1. BiIn2LaSe4 (space group P2/m, No. 10), (010) in-plane biaxial strain of -1.2%: DFT (r2SCAN) cell parameter a 7.396 Å, length of lattice vector b 4.364 Å, length of lattice vector c 7.865 Å, D_calc 6.159 g cm⁻³, mean distance to the closest neighbouring atom 3.043 Å, minimum first-shell coordination distance d_min of In 3.202 Å
2. In2Al2SeS3 (space group Cm), Cm order with 40% unlike pairs: DFT (LDA) near-Fermi-level density of states (DOS, window half-width ≈ 0.4 eV) 0.085 states/eV per atom
3. Mg2Ge2BiSb3 (space group C2, No. 5): PET-MAD-S 1.6 (machine-learned potential) formation energy -0.08 eV per atom
4. ZrMnRhGe (space group F-43m): MS2 atomic volume 14.6 Å³ per atom